DFT results

compound, symmetry, case, method, result
Sc3Ni3In, Cmcm, -, r2SCAN, interband ε2 (0.5 eV) 80; interband ε2 (0.75 eV) 53; interband ε2 (1 eV) 37; interband ε2 (1.25 eV) 28; interband ε2 (1.5 eV) 22; interband ε2 (2 eV) 19
Ge5Pt2Y5, No. 12, -, r2SCAN, interband ε2 (0.5 eV) 45; interband ε2 (0.75 eV) 42; interband ε2 (1 eV) 31; interband ε2 (1.25 eV) 25; interband ε2 (1.5 eV) 23; interband ε2 (2 eV) 16
NiTe2Zr, No. 64, -, r²SCAN+rVV10, states at the Fermi level per eV per atom of its element (Ni 3d) 0.21; states at the Fermi level per eV per atom of its element (Zr 4d) 0.24; states at the Fermi level per eV per atom of its element (Te 5s) 0.005; states at the Fermi level per eV per atom of its element (Te 5p) 0.17
Pb3RaSe4, No. 65, -, r²SCAN+rVV10, volume 31.5 Å³/atom
CoFeSi2, No. 8, -, r2SCAN, mean Bader charge (Fe) -0.38 e; mean Bader charge (Co) -0.51 e; mean Bader charge (Si) 0.45 e
Be3Cd2F12Rb2, No. 198, -, HSE06, computed band gap 7.57 eV
NiPt6Ti, No. 123, -, r2SCAN, net moment 0.00 μB/atom
BaGaIn2Pd2, No. 123, -, r2SCAN, mean Bader basin volume (Ba) 29.1 Å³; mean Bader basin volume (Pd) 22.9 Å³; mean Bader basin volume (In) 27.8 Å³; mean Bader basin volume (Ga) 15.6 Å³
Ba2HI2Cl, P-4m2, -, r²SCAN+rVV10, field gradient's asymmetry (I) 0.25; quadrupole coupling size (I) 82.3 MHz; highest NQR line (I) 24.4 MHz; field gradient Vzz (Cl) 0.74 ×10²¹ V/m²; field gradient's asymmetry (Cl) 0.00; quadrupole coupling size (Cl) 1.47 MHz
MgMnTe2, P-4m2, -, r²SCAN+rVV10, hole mass (in the ab plane) 2.1 m_e; hole mass (along c) 1.6 m_e
Al7Ga3Zn2, No. 10, -, r2SCAN, width of hyperbolic range 0.00 eV; mean interband ε2 from 800 to 2500 nm 125
FeH5NO10P3, No. 15, -, r²SCAN+U, field gradient Vzz (N) 1.09 ×10²¹ V/m²; field gradient's asymmetry (N) 0.99; quadrupole coupling size (N) 0.540 MHz; highest NQR line (N) 0.539 MHz; field gradient Vzz (Fe) 2.09 ×10²¹ V/m²; field gradient's asymmetry (Fe) 0.23
Cu2GeS3 (copper germanium sulphide), No. 43, -, r2SCAN, mean electron mass 0.14 m_e
CuMnSe5Sn2, No. 36, 119Sn Mössbauer parameters, r2SCAN, mean isomer shift against CaSnO3 or SnO2 3.07 mm/s
LaIrIn2Te, P4/mmm, -, r²SCAN+rVV10, nearest neighbours (Ir–In) 2.57 Å; nearest neighbours (La–Ir) 2.72 Å; nearest neighbours (La–Te) 3.63 Å
Ag2PdO2, Immm, -, r2SCAN, elastic constant (C11) 185 GPa; elastic constant (C12) 79.3 GPa; elastic constant (C13) 57.9 GPa; elastic constant (C22) 228 GPa; elastic constant (C23) 95.5 GPa; elastic constant (C33) 123 GPa